Simulation summary

| compound | symmetry | theory | Hill shear modulus [GPa] | Young's modulus E in the Hill approximation [GPa] | Poisson's ratio (Voigt–Reuss–Hill average) | longitudinal acoustic velocity (polycrystalline average) [km/s] | transverse wave speed cT in a polycrystalline solid [km/s] | elastic Debye temperature θD [K] |
|---|---|---|---|---|---|---|---|---|
| orthorhombic AlSc2YN4 | Cmmm | PET-OMat-S (machine-learned potential) | 118.9 | 294.0 | 0.237 | 8.568 | 5.033 | 734.1 |